Simulation summary

r2SCAN+rVV10//rev-vdW-DF2 predicts that Co(CO)3(NO) adsorbed on the CH3-precovered (4.4 nm⁻²), Al/Co-terminated CoAl(110) surface (lateral cell area: 0.91 nm²) (remark: the slab's lower magnetic state isn't used; a rough estimate, and no saddle) has an energy to press the molecule through the layer, relative to the gas of 0.35 eV.

RPBE//rev-vdW-DF2 gives SiH3CH3* on Mo3Si(110) (Si-terminated) with 11.1 C per nm² pre-adsorbed (lateral cell area: 1.35 nm²) (remark: the layer has a lower arrangement that the search missed; may include a further rebuilding of the surface; a rough estimate, and no saddle) an energy to press the molecule through the layer, relative to the gas of 0.77 eV.

r2SCAN+rVV10//rev-vdW-DF2 predicts that H2 adsorbed on Rh(111) with a precoverage of 7.9 NH nm⁻² (lateral cell area: 1.01 nm²) (remark: the slab's lower magnetic state isn't used; a rough estimate, and no saddle) has an energy to press the molecule through the layer, relative to the gas of 0.15 eV.

RPBE//rev-vdW-DF2 predicts that Al(N(CH3)2)3 adsorbed on Al/Sc-terminated Al3Sc(111) precovered with 2.0 acac per nm² (2.03 nm² cell, acac: acetylacetonate) (remark: a rough estimate, and no saddle; the path's top lies elsewhere) has an energy to press the molecule through the layer, relative to the gas of 3.80 eV.

r2SCAN+rVV10//rev-vdW-DF2 gives Ir(Me-amd)(CO)2 adsorbed on Ir(111) precovered with 6.2 CH3 per nm² (1.61 nm² cell, Me-amd: N,N'-dimethylacetamidinate) (remark: a rough estimate, and no saddle) an energy to press the molecule through the layer, relative to the gas of -0.15 eV.

optB88-vdW//rev-vdW-DF2 gives H2 adsorbed on CsCl-type RuSi(110), Ru/Si termination, F precoverage 15.4 nm⁻² (lateral cell area: 0.97 nm²) (remark: the layer has a lower arrangement that the search missed; the search may have missed a lower arrangement of the layer; may include a further rebuilding of the surface; the layer is metastable; a rough estimate, and no saddle) an energy to press the molecule through the layer, relative to the gas of 1.04 eV.

optB88-vdW//rev-vdW-DF2 gives SiH2Cl2/C54-TiSi2(111) (Si termination, CH3CH(CH3)O precoverage 4.4 nm⁻²) (lateral cell area: 1.36 nm²) (remark: the search may have missed a lower arrangement of the layer; a rough estimate, and no saddle) an energy to press the molecule through the layer, relative to the gas of 1.04 eV.

r2SCAN+rVV10//rev-vdW-DF2 predicts that H2 adsorbed on Mo(110) precovered with 1.7 PhMe per nm² (1.75 nm² cell) (remark: the search may have missed a lower arrangement of the layer; a rough estimate, and no saddle) has an energy to press the molecule through the layer, relative to the gas of 0.43 eV.